DFT results

Compound & System & Theory & Remark & ²⁷Al principal hyperfine constant A$_{ii}$ (smallest in magnitude) [MHz] & Intermediate-magnitude principal value of the ²⁷Al hyperfine tensor [MHz] & Principal ²⁷Al hyperfine coupling of largest magnitude [MHz] \\
\hline
wurtzite aluminum nitride & $\mathrm{Ge_{Al}}$-$\mathrm{H_{i}}$, charge -1, spin 1/2, about Cs symmetry, nucleus: Al with 4 N at 1.87 to 1.90 Å, 6.23 Å from the atom with the most spin, mean of 2 alike & HSE06 & this charge is never the stable one; rough, as it's sensitive to the k-mesh; the isotropic part lacks core polarization & 7.27 & 7.34 & 7.71 \\